First-principles data

a-InGaZnO4 at a low density of 4.75 g/cm³, Zn atom (bonded to 4 O; 3.17 Å from the defect) at an O vacancy (charge +2; the missing O was bonded to 1 In and 3 Zn; nearest metals In at 2.0 Å, Zn at 2.0 Å, Zn at 2.3 Å, Zn at 3.1 Å and Zn at 3.2 Å)
functional: r²SCAN
remark: not checked against measurements; a learned potential made the glass; without the cell's charged background, about 0.2 eV higher per unit of positive charge; with the core hole its sign may differ
initial-state Zn 1s binding-energy shift (relative to its element's mean in the defect-free film): 0.50 eV
initial-state Zn 1s binding-energy shift (relative to the same atom without the defect): -0.13 eV